DFT results

Within PBEsol on HSE06 geometries, vanadium (V, which isn't a vacancy) on Sn's site in rutile SnO2 [P42/mnm] (charge 0, spin 1/2, about D2h symmetry) is found to have a total spin population on the O atoms of 0.04 electrons, a total spin population on the Sn atoms of 0.12 electrons and a total spin population on the V atoms of 0.84 electrons.